monoclinic ordered Pb$_{2}$Se$_{2.5}$S$_{0.5}$ in No. 12 | DFT-PBEsol | volume 28 Å³ per atom
Cs4Ag2PAs in Amm2, -0.8% biaxial strain in the (100) plane | DFT-PBEsol | volume 34 Å³ per atom
tetragonal AlSi$_{4}$Mo$_{5}$ in No. 123 | DFT-PBEsol | volume 14 Å³ per atom
rhombohedral SrCdSSe in No. 160 | hybrid DFT (HSE06) | volume 25 Å³ per atom